The band of the O-H stretch of weakly hydrogen-bonded OH bonded to Si (the 2nd highest in wavenumber of 3 such; one mode per cell) at the reacting site after the step Hf-O-H* + HfCl4 → Hf-O-HfCl3* + HCl (earlier: HfCl4 binds at O-H and loses Cl as HCl, then H2O replaces the grafted group's Cl with OH, releasing HCl (three times)) on (101) surface of α-cristobalite SiO2 with 4.9 Q³ silanols/nm² (1.6 nm² supercell) was studied in DFT-PBEsol (remark: not checked against measurements; the product may have lower forms; rough, from few k-points), where its per-cell infrared absorption intensity summed over x and y in the surface plane equals 480 km/mol.